First-principles data

Q: What does PBE+D2 give for cubic SrTiO3 in No. 221?
A: The frequency of the lowest Γ-point optical mode (negative values denote imaginary frequencies) is -115.1 cm⁻¹, the mean electronic dielectric constant ε∞ is 6.266, the long-wavelength index of refraction (isotropic average) is 2.503 and the ne − no is 0.000.
In experiments on it, the electronic permittivity is 6.1 (from refractive index squared) and the refractive index is 2.49 (average index, visible). In experiments on SrTiO3 (phase not stated), the size of the birefringence is 0.001 (single crystal, 99% 18O-substituted, ferroelectric, approximate low-temperature maximum, zero field, rotating analyzer).

Task: estimate the PBE+D3(BJ) result for 4H-ZnS in No. 186 (-2.25% biaxial strain in the (0001) plane, other dimensions held).
Answer: frequency of the lowest Γ-point optical mode (negative values denote imaginary frequencies) 36.30 cm⁻¹

Q: What does PET-OMat-S (machine-learned potential) give for ordered Ta0.5Nb0.5N in No. 123?
A: The frequency of the lowest Γ-point optical mode (negative values denote imaginary frequencies) is -288.0 cm⁻¹.

Task: estimate the DFT (PBEsol) result for ZrSi5N8 in No. 82.
Answer: frequency of the lowest Γ-point optical mode (negative values denote imaginary frequencies) 49.06 cm⁻¹, mean electronic dielectric constant ε∞ 5.485, long-wavelength index of refraction (isotropic average) 2.342 and ne − no 0.025

Task: estimate the SevenNet-0 (machine-learned potential) result for ScGaZnO4 in No. 74.
Answer: frequency of the lowest Γ-point optical mode (negative values denote imaginary frequencies) 106.1 cm⁻¹

Q: What does PET-OMAD-S (machine-learned potential) give for Pb2GeS2Se in No. 156?
A: The frequency of the lowest Γ-point optical mode (negative values denote imaginary frequencies) is 19.53 cm⁻¹.

Q: What does PET-OMAD-S (machine-learned potential) give for InBAs2 in No. 115?
A: The frequency of the lowest Γ-point optical mode (negative values denote imaginary frequencies) is 85.02 cm⁻¹.

Task: estimate the DFT (PBE) result for ordered CdSe0.5Te0.5 in No. 160.
Answer: frequency of the lowest Γ-point optical mode (negative values denote imaginary frequencies) 31.45 cm⁻¹

Q: What does MACE-MPA-0+D3(BJ) (machine-learned potential) give for a sheet of CdCl2?
A: The frequency of the lowest Γ-point optical mode (negative values denote imaginary frequencies) is 109.1 cm⁻¹.

Task: estimate the DFT (PBE) result for ScGaO3 in No. 161 (on the lattice of InGaO3).
Answer: frequency of the lowest Γ-point optical mode (negative values denote imaginary frequencies) 133.9 cm⁻¹

Q: What does DFT (r2SCAN) give for Li2SnF6 in No. 162 (+1% uniaxial strain along [11-20], other dimensions held)?
A: The frequency of the lowest Γ-point optical mode (negative values denote imaginary frequencies) is 176.0 cm⁻¹, the mean electronic dielectric constant ε∞ is 2.164 and the long-wavelength index of refraction (isotropic average) is 1.471.

Q: What does PET-OMat-S (machine-learned potential) give for ordered Mg0.5Zn0.5Se in No. 166 (-1% uniaxial strain along [0001])?
A: The frequency of the lowest Γ-point optical mode (negative values denote imaginary frequencies) is 39.94 cm⁻¹.